DFT results

compound; symmetry; case; theory; remark; result
Hf2Zr2CN(100); Cmmm; d_slab = 11.3 Å; r2SCAN+SOC; -; vacuum work function 3.47 eV
CaCuZnAl; R3m; (11-20) surface, 6.4 Å film; DFT-HSE06; -; calculated energy band gap 0.00 eV
ordered Sc2Mg0.25Zn0.75Ga; Pm-3m; -; DFT-r2SCAN; -; "mean density of states in a window of roughly ±0.4 eV centred on EF 0.601 states/eV per atom; excess enthalpy over a mechanical mixture of Fm-3m Sc2ZnGa and Fm-3m Sc2MgGa -0.389 meV atom⁻¹"
L12 TiPd3; -; Ga on the Ti site, 1 out of 8; DFT-r2SCAN; -; energy of substitution 0.24 eV
ZrCuSi2; P4/nmm; (100) surface, 5.5 Å film; DFT-PBEsol; -; mean density of states in a window of roughly ±0.2 eV centred on EF 0.545 states/eV per atom
intermetallic VW2(001); I4/mmm; d_slab = 18.5 Å; r2SCAN+rVV10+SOC; -; surface energy 4.85 J/m2
IGZO (InGaZnO4); R3m; neutral interstitial Ag, 28-atom supercell, referenced to the pure elements; DFT (LDA); doubtful: it includes the strain energy of another functional's geometry; defect formation energy 4.17 eV
ordered CdSn0.5Ge0.5As2; I-4; neutral Cd-site vacancy (site 1 of 2), 32-atom supercell, referenced to the pure elements; PBEsol+D3(BJ); doubtful: it includes the strain energy of another functional's geometry; defect formation energy 2.25 eV
ordered Ba0.5Ca1.5AuO2Cl; Pm; -; DFT-PBEsol; -; K0 56 GPa
intermetallic ScZr2Zn5(100); I4/mmm; d_slab = 11.1 Å; DFT-HSE06; -; vacuum work function 3.97 eV
Nb3Si2 (niobium silicide); P4/mbm; Ni on the Nb site (6-fold site), 1 out of 18; PET-OMat-S (machine-learned potential); -; energy of substitution 1.51 eV
Hf6InSb (hafnium indium antimonide); Pm-3; Pb on the Sb site, 1 out of 4; PET-OMat-S (machine-learned potential); -; energy of substitution 0.94 eV
intermetallic Au5Ag6Ga; -; (001)-oriented slab, ~12 Å slab cut parallel to {110} of the tetragonal parent structure, with Cd occupying the outermost Ag sites; HSEsol; -; calculated energy band gap 0.00 eV
WMoCr; -; (100) film, about 9 Å thick (on the ordered crystal's own axes), with V for the outermost Cr; DFT-HSE06; -; vacuum work function 3.94 eV
intermetallic MnCoGa2; P4/mmm; neutral Co-site vacancy, 32-atom supercell, referenced to the pure elements; SevenNet-l3i5 (machine-learned potential); -; defect formation energy 0.45 eV
CsNa2H3 (cesium sodium hydride); Immm; (100) slab, d_slab = 8.2 Å; DFT (LDA); -; calculated energy band gap 2.06 eV